DFT results

CoMoP2 (P63/mmc) by DFT (r2SCAN) -> plasma energy (a) 4.2 eV, plasma energy (c) 4.8 eV